Simulation summary

Q: What does PBE0-D3(BJ)/SMD//B3LYP-D4 give for the aqueous cleavage of the Si-O bond of Si(OH)2-O in the ring Si(OH)2O(SiH2O)3 (a cluster model of SiO2) by OH⁻ (3 further explicit waters, etchant at 1 mol/L, associative path) (remark: this method missed its lab check; the change with temperature is unreliable)?
A: The log10 of the per-bond transition state theory rate in s⁻¹ at 80 °C in 1 M etchant is 2.0.

Q: What does ωB97M-V//r2SCAN+rVV10 give for SiH2I2 on the clean bixbyite Y2O3(111) surface (coverage 0.52 per nm², reacted: split into SiH2I (on O and Y) and I (on Y), 1 I-Si bond opened) (remark: not checked against measurements; other products may be lower)?
A: The adsorption energy with surface reaction, referenced to the gas-phase molecule (exothermic negative) is -4.65 eV.